Calculated properties

Crystal, Space group, Theory, Theoretical VBM–CBM gap [eV]
WSiC2, P63mc, SCAN, 0.00